Computed values

SrS3 in Aea2, (100) facet, film 16.9 angstroms in thickness | DFT (r2SCAN) | CBM depth below vacuum: 3.24 eV
Sr2Ca2SbBiO in I4mm, (100) facet, film 11.9 angstroms in thickness | HISS+SOC | computed band-gap energy: 0.00 eV
HfZr2Ti2N5 in Immm, (010) surface, 8.9 Å film | DFT-PBEsol | surface energy γ: 1.57 J/m²
Mn3IrRhSe8 in Cm | PBEsol+DMFT (remark: not the ground state) | largest lasting magnetic moment of any d shell in the paramagnetic regime: 4.408 Bohr magnetons | largest instantaneous d-electron local moment: 4.460 Bohr magnetons
CdHgMg4S4Se2 in Pm | hybrid DFT (HSE06) (remark: doubtful: it includes the strain energy of another functional's geometry) | ΔH_mix relative to HgMg2S2Se (R3m) and CdMg2S2Se (R3m): -0.003 meV atom⁻¹
VCrIrSi in F-43m, In substituting for Si, doped with 25% indium | MS2 | electronic DOS in a window of about ±0.4 eV centered on the Fermi energy: 0.497 states/eV per atom
ZrRhPdAl in I-4m2 | PET-OMat-S (machine-learned potential) (remark: without LO-TO splitting) | top zone-centre optical mode: 284 cm-1
Sc4GaN3 in P6_3/mmc, W substituting for Sc (3-fold site), doped with 12.5% tungsten | DFT (r2SCAN) | electronic DOS in a window of about ±0.4 eV centered on the Fermi energy: 0.281 states/eV per atom
Sr2YTaO6 in P2_1/c, Ru substituting for Ta, 1 out of 4 | DFT (r2SCAN) (remark: doubtful: two programs disagree under PBEsol) | highest spin moment of any atom: 1.810 Bohr magnetons
Mg2MnNi3 in P6_3/mmc, neutral Mn-on-Ni antisite, pure-element reservoirs, 36-atom supercell | DFT-PBEsol (remark: doubtful) | defect formation enthalpy ΔH_f: 0.58 eV
HfNiAuAl in P-3m1, (10-10) facet, film 11.0 angstroms in thickness | hybrid DFT (HSE06) (remark: doubtful: it includes the strain energy of another functional's geometry) | surface energy γ: 2.25 J/m²
BiSbTe3 in R3m | r2SCAN+D3(BJ) | enthalpy of formation: -0.20 eV atom⁻¹